Calculated properties

Within DFT (LDA), the neutral point defect Se_S in ordered CdS0.5Se0.5 (R-3m, No. 166) (supercell size: 28 atoms, reference: pure elements) (remark: doubtful: it includes the strain energy of another functional's geometry) is found to have an E_f of 0.28 eV. The (110) face of half-Heusler CdLiAs (thickness t = 11.2 Å) was studied in PBEsol+D3(BJ), where its electron affinity equals 3.93 eV. Within DFT-PBEsol, ZnSiP2 (P3m1, No. 156) is found to have a density of states within about 0.2 eV of the Fermi energy of 0.232 states/eV per atom and a Fermi velocity averaged over the Fermi surface of 3.831 10⁵ m/s. Zn4Li4As3P (P-43m, No. 215) was studied in HSE06@PBE, where its calculated band gap equals 1.57 eV. ordered Al0.25In0.75Sb (P-43m, No. 215) was studied in MS2, where its ΔE_f equals -0.11 eV/atom. The (100) face of ferroelectric NaNO2 (thickness t = 8.9 Å) was studied in DFT-PBEsol, where its electron affinity equals 3.17 eV. Within optB88-vdW, the point defect Ta_Lu in Os2Lu (P63/mmc, No. 194) (8.33% Ta-doped) is found to have a density of states within about 0.4 eV of the Fermi energy of 0.910 states/eV per atom. Within DFT-PBE, Ti3Mg2O8 (C2/m, No. 12) is found to have an average volume per atom of 11.1 Å^3/atom.